Compound, Symmetry, System, Functional, Result
PbSb2O6-type calcium metaantimonate, #162, -, r2SCAN, elastic shear modulus 57 GPa; Young's modulus (Y) 147 GPa
Lu27In7ZrN35, #146, temperature: 1600, "PET-MAD, by classical dynamics", mean linear thermal expansion coefficient from 300 to 1600 K by molecular dynamics with a universal interatomic potential 10.5 ppm/°C